Computed values

scalar-relativistic PBE0 run on an isolated pair of neutral Ni and Se atoms, lowest electronic state found, relative to the separate atoms (remark: not checked against measurements) finished: interaction energy at a separation of 0.25 Å = 9756.2 eV, interaction energy at a separation of 0.3 Å = 6424.9 eV, interaction energy at a separation of 0.35 Å = 4282.1 eV, interaction energy at a separation of 0.4 Å = 2909.3 eV, interaction energy at a separation of 0.45 Å = 2055.9 eV, interaction energy at a separation of 0.5 Å = 1502.9 eV
scalar-relativistic PBE0 run on isolated neutral Li–Na diatomic system, ΔE = E_pair − ΣE_atom, lowest electronic state identified (remark: not checked against measurements) finished: interaction energy at a separation of 0.6 Å = 78.48 eV, interaction energy at a separation of 0.7 Å = 47.43 eV, interaction energy at a separation of 0.8 Å = 29.10 eV, interaction energy at a separation of 0.9 Å = 18.33 eV, interaction energy at a separation of 1 Å = 11.95 eV, interaction energy at a separation of 1.1 Å = 8.105 eV
scalar-relativistic LDA run on isolated neutral P–Ti diatomic system, ΔE = E_pair − ΣE_atom, lowest electronic state identified (remark: not checked against measurements) finished: interaction energy at a separation of 1 Å = 66.11 eV, interaction energy at a separation of 1.1 Å = 40.15 eV, interaction energy at a separation of 1.2 Å = 24.45 eV, interaction energy at a separation of 1.3 Å = 14.76 eV, interaction energy at a separation of 1.4 Å = 8.048 eV, interaction energy at a separation of 1.5 Å = 3.228 eV
scalar-relativistic PBE0 run on isolated neutral O–P diatomic system, ΔE = E_pair − ΣE_atom, lowest electronic state identified (remark: not checked against measurements) finished: interaction energy at a separation of 0.35 Å = 826.1 eV, interaction energy at a separation of 0.4 Å = 584.5 eV, interaction energy at a separation of 0.45 Å = 426.8 eV, interaction energy at a separation of 0.5 Å = 321.1 eV, interaction energy at a separation of 0.6 Å = 196.2 eV, interaction energy at a separation of 0.7 Å = 122.3 eV